crystal & functional & remark & activation energy from the adsorbed reactant [eV] \\
\hline
the reaction SiHN(CH3)2* → N(CH3)2* + SiH* on Si-terminated C49-TiSi2(021) (axes a < c < b) & rev-vdW-DF2 & this method missed its lab check & 0.21 \\